Calculated properties

reaction of HF with Hf(OH)(OSiH3)3 in water to give SiH3(OH) and HfF(OH)(OSiH3)2, undissociated solutes at 1 mol L⁻¹ in pure water, no explicit solvent molecules by LC-ωPBE-D3(BJ)/SMD//B3LYP-D4 (remark: checked against only a few measurements; the continuum hydrates HF too weakly) => Gibbs energy of reaction at 25 °C -36.6 kJ/mol
reaction of HF with SiH2(OH)2 in water to give SiHF(OH)2 and H2, undissociated solutes at 1 mol L⁻¹ in pure water, no explicit solvent molecules by PBE0-D3(BJ)/SMD//B3LYP-D4 (remark: checked against only a few measurements; the continuum hydrates HF too weakly) => Gibbs energy of reaction at 25 °C -118.6 kJ/mol